formula	system	functional	remark	result
a-HfO2 with an OH site density of 6.7 sites/nm²	(cyclopentadienyl)tris(dimethylamido)hafnium adsorbed on a full inhibitor layer of 1,3-dimethylimidazol-2-ylidene (bound by IMe + H* → C5H9N2*; 0.8 per nm²), supercell area 1.19 nm², p_gas = 10 Pa	transition-state theory on optB88-vdW//r2SCAN+rVV10	not checked against measurements; it binds more strongly between the inhibitors; one patch of a glass that a learned potential made; with estimated vibrations	lg θ_eq for molecular adsorption at 250 °C, with no reactions considered -6.4
a-SiO2 with an OH site density of 4.1 sites/nm²	H2O adsorbed on a full inhibitor layer of butyltrihydroxysilane (bound by Si(nBu)(OH)3 + H* → SiC4H11O2* + H2O; 2.8 per nm²), slab cell with a surface area of 1.45 nm²	r2SCAN+rVV10	one patch of a glass that a learned potential made; the slab has a lower form	shortest distance from the molecule's O to the surface's H 1.70 Å; shortest distance from the molecule's H to the surface's O 1.98 Å; Bader net charge of the adsorbate 0.01 e
bare (100) face of TiN	reaction RuCpEt(CO)2 → Ru(C5H5)(CO)2* + Et* (RuCpEt(CO)2 = dicarbonyl(cyclopentadienyl)(ethyl)ruthenium) at a full inhibitor layer of butanethiol (bound by BuSH → C4H9S* + ½ H2; 5.6 per nm²), less one molecule per cell,, supercell area 1.78 nm², p_gas = 10 Pa	transition-state theory on r2SCAN+rVV10	not checked against measurements; from a constrained structure, not a true saddle; its electronic state is in doubt; the inhibitors move aside, over an unknown barrier; the reference layer relaxed to a lower form; with estimated vibrations	log10 of the attempt frequency for reaction from the adsorbed state in s⁻¹ at 250 °C 13.7; lg(k/s⁻¹) for the reaction starting from the adsorbed state, 250 °C -23.1
bare c-TaN(100) (distorted)	bis(ethylbenzene)molybdenum adsorbed, slab cell with a surface area of 1.54 nm²	transition-state theory on r2SCAN+rVV10	not checked against measurements; a structure isn't fully relaxed; the adsorbed molecule has a nearly broken bond; the ideal slab's distortion is peculiar to this cell	Arrhenius E_des for intact molecular desorption at 250 °C 1.62 eV; log10(A_des / s⁻¹) for molecular desorption at 250 °C 19.1; log10 k_des (k_des in s⁻¹) for desorption of the intact molecule at 150 °C -0.2; log10 k_des (k_des in s⁻¹) for desorption of the intact molecule at 250 °C 3.6; log10 k_des (k_des in s⁻¹) for desorption of the intact molecule at 350 °C 6.0; log10 k_des (k_des in s⁻¹) for desorption of the intact molecule at 450 °C 7.8
a-Al2O3 with an OH site density of 7.2 sites/nm²	MoO2Cl2 adsorbed on a full inhibitor layer of (dimethylamino)dimethyl(octyl)silane (bound by SiMe2(nOct)(NMe2) + H* → SiC10H23* + C2H7N; 2.7 per nm²), slab cell with a surface area of 1.11 nm²	transition-state theory on r2SCAN+rVV10	not checked against measurements; one patch of a glass that a learned potential made; the slab has a lower form; with estimated vibrations	Arrhenius E_des for intact molecular desorption at 400 °C 0.48 eV; log10(A_des / s⁻¹) for molecular desorption at 400 °C 16.4; log10 k_des (k_des in s⁻¹) for desorption of the intact molecule at 250 °C 11.8; log10 k_des (k_des in s⁻¹) for desorption of the intact molecule at 400 °C 12.8
Si(100)-(2×1), with one H on each dimer atom, carrying the product of Mo(PhEt)2 → Mo(PhEt)* + PhEt (with further changes of bonds)	reaction MoH2(PhEt)* + H2 → MoH3(PhEt·H)*, slab cell with a surface area of 1.18 nm²	r2SCAN+rVV10	not checked against measurements; the precursor's own reaction is doubtful	ΔE, separated reactants → adsorbed products 0.38 eV
bare Ru(0001) surface	RuO4 adsorbed on a full inhibitor layer of 1-hexyne (bound by BuCCH → C6H9* + ½ H2; 6.3 per nm²), slab cell with a surface area of 1.57 nm²	transition-state theory on optB88-vdW//r2SCAN+rVV10	not checked against measurements; its electronic state is in doubt; the adsorbed precursor is ionized, so this holds only at about one per cell; with estimated vibrations	Arrhenius E_des for intact molecular desorption at 250 °C 0.76 eV; log10 k_des (k_des in s⁻¹) for desorption of the intact molecule at 150 °C 6.3; log10 k_des (k_des in s⁻¹) for desorption of the intact molecule at 250 °C 8.1; log10 k_des (k_des in s⁻¹) for desorption of the intact molecule at 350 °C 9.2
amorphous Si3N4 with surface densities of 4.3 NH2 and 4.3 NH per nm²	reaction N-H* + Ir(MeCp)(chd) → N-Ir(MeCp)(chd·H)* (Ir(MeCp)(chd) = (1,3-cyclohexadiene)(methylcyclopentadienyl)iridium), slab cell with a surface area of 1.16 nm²	rev-vdW-DF2//r2SCAN+rVV10	not checked against measurements; its edge-sharing tetrahedra may be unusually reactive; one patch of a glass that a learned potential made; the slab has a lower form	reaction energy with the products still adsorbed and the surface annealed, referenced to the separated reactants 0.13 eV
bare W(110)	reaction MoOCl4 → MoOCl3* + Cl* at a full inhibitor layer of aniline (bound by aniline → C6H6N* + ½ H2; 2.7 per nm²), 1.48 nm² cell	r2SCAN+rVV10	-	TS bond length of the reacting Mo–Cl pair 3.31 Å; TS bond length of the reacting Mo–W pair 3.94 Å; TS bond length of the reacting Cl–W pair 2.39 Å
O-precovered Mo(110) (θ = 0.5 ML, threefold hollows, 2×1 structure)	tricarbonyl(trimethylenemethane)ruthenium adsorbed on a full inhibitor layer of (dimethylamino)trimethylsilane (bound by SiMe3(NMe2) → SiC3H9* + C2H6N*; 1.1 per nm²), less one molecule per cell,, supercell area 1.82 nm², p_gas = 10 Pa	transition-state theory on optB88-vdW//r2SCAN+rVV10	not checked against measurements; with estimated vibrations	lg θ_eq for molecular adsorption at 250 °C, with no reactions considered -6.4
a-MoO3 surface (4.1 OH nm⁻²) representing the native oxide of molybdenum	reaction RuCp2 → Ru(C5H5)* + C5H5* (RuCp2 = bis(cyclopentadienyl)ruthenium), slab cell with a surface area of 1.46 nm²	r2SCAN+rVV10	this method missed its lab check on barriers; a higher saddle may lie on the way; a lower path may exist; one patch of a glass that a learned potential made; the path was followed in a higher electronic state; the saddle covers only part of the step	ΔE_TS (vs. separated reactants) 1.72 eV
bare (110) face of NiAl	reaction C4H9S* → C4H9* + S* at a full inhibitor layer of butanethiol (bound by BuSH → C4H9S* + ½ H2; 6.5 per nm²), slab cell with a surface area of 0.92 nm²	transition-state theory on optB88-vdW//r2SCAN+rVV10	r2SCAN+rVV10 missed its lab check on layers' densities and losses; the product can fall back, so it assumes a further step that takes 1 s; the products may lie far above their lowest places; with estimated vibrations	lg(r_net / s⁻¹) per site, competing pathways excluded, T = 150 °C -6.0; lg(r_net / s⁻¹) per site, competing pathways excluded, T = 250 °C -4.9; lg(r_net / s⁻¹) per site, competing pathways excluded, T = 350 °C -4.2; lg(r_net / s⁻¹) per site, competing pathways excluded, T = 450 °C -3.7
hydroxylated (0001) surface of hexagonal La2O3 with 10.0 OH groups per nm²	reaction [C4H9S]* + MoO2Cl2 → Cl* + [C4H9S]MoO2Cl at a full inhibitor layer of butanethiol (bound by BuSH + OH* → C4H9S* + H2O; 5.8 per nm²), less one molecule per cell,, supercell area 1.20 nm², p_gas = 10 Pa	transition-state theory on r2SCAN+rVV10	not checked against measurements; from a constrained structure, not a true saddle; other bonds change too; the products lie above the transition state; the slab has a lower form; the surface has many forms, and lower ones may exist; with estimated vibrations	activation energy of the reaction from the adsorbed state, from the local Arrhenius slope at 400 °C 0.05 eV; log10 of the attempt frequency for reaction from the adsorbed state in s⁻¹ at 400 °C 11.3; lg(k/s⁻¹) for the reaction starting from the adsorbed state, 400 °C 10.9; base-10 logarithm of the reactive sticking coefficient, 400 °C -2.7
wurtzite CoO(0001) with 5.7 bridging OH per nm² (a model of cobalt's native oxide)	reaction O-H* + Ru(cymene)(chd) → O-Ru(cymene)(chd·H)* (Ru(cymene)(chd) = (1,3-cyclohexadiene)(p-cymene)ruthenium), 1.40 nm² cell	r2SCAN+rVV10	not checked against measurements	ΔE, separated reactants → adsorbed products -0.95 eV
bare Rh(111) surface	MoCl5 adsorbed on a full inhibitor layer of (dimethylamino)trimethylsilane (bound by SiMe3(NMe2) → SiC5H14N* + ½ H2; 2.0 per nm²), slab cell with a surface area of 0.99 nm²	transition-state theory on optB88-vdW//r2SCAN+rVV10	not checked against measurements; its electronic state is in doubt; r2SCAN+rVV10's magnetism here may be an artefact; the inhibitors move aside, over an unknown barrier; with estimated vibrations	Arrhenius E_des for intact molecular desorption at 400 °C 3.37 eV; log10 k_des (k_des in s⁻¹) for desorption of the intact molecule at 250 °C -14.1; log10 k_des (k_des in s⁻¹) for desorption of the intact molecule at 400 °C -6.9; log10 k_des (k_des in s⁻¹) for desorption of the intact molecule at 550 °C -2.3
bare Cu(111) surface	reaction [C4H7O2]* + HfCl4 → Cl* + [C4H7O2]HfCl3* at a full inhibitor layer of butanoic acid (bound by nPrCOOH → C4H7O2* + ½ H2; 6.1 per nm²), less one molecule per cell,, slab cell with a surface area of 1.48 nm²	r2SCAN+rVV10	-	Bader net atomic charge of the reacting Cu at the saddle point 0.14 e; Bader net atomic charge of the reacting O at the saddle point -1.27 e; Bader net atomic charge of the reacting Hf at the saddle point 2.58 e; Bader net atomic charge of the reacting Cl at the saddle point -0.59 e
bare Ir(111) surface	tricarbonyl(trimethylenemethane)ruthenium adsorbed on a full inhibitor layer of (dimethylamino)trimethylsilane (bound by SiMe3(NMe2) → SiC5H14N* + ½ H2; 1.9 per nm²), supercell area 1.59 nm², p_gas = 10 Pa	transition-state theory on optB88-vdW//r2SCAN+rVV10	not checked against measurements; it binds more strongly between the inhibitors; rates may be too high at low temperature; with estimated vibrations	lg θ_eq for molecular adsorption at 250 °C, with no reactions considered -7.1
OH-terminated disordered RuO2 layer on Ru(0001) at 3.8 OH/nm², modelling native ruthenium oxide	reaction O-H* + Ta(NMe2)5 → O-Ta(NMe2)4* + HNMe2 (Ta(NMe2)5 = pentakis(dimethylamido)tantalum), slab cell with a surface area of 1.57 nm²	r2SCAN+rVV10	a structure isn't fully relaxed; one patch of a glass that a learned potential made	H–N separation at the saddle point for the bond that forms 1.39 Å; Ta–O separation at the saddle point for the bond that forms 2.07 Å; d_TS(O–H) of the bond cleaved in the reaction 1.12 Å; d_TS(Ta–N) of the bond cleaved in the reaction 2.19 Å; lower bound for the imaginary normal-mode frequency of the first-order saddle point 483 cm^-1; zero-point correction to the activation energy measured from the separated reactants 0.04 eV
Cu2O(100) with 5.6 μ-OH per square nanometre (modelling native copper oxide) carrying the O-MoO2Br* from O-H* + MoO2Br2 → O-MoO2Br* + HBr	reaction MoO2Br* + H2 → MoHOBr(OH)*, slab cell with a surface area of 1.43 nm²	optB88-vdW//r2SCAN+rVV10	not checked against measurements; the path was followed in a higher electronic state	ΔE, separated reactants → adsorbed products 0.47 eV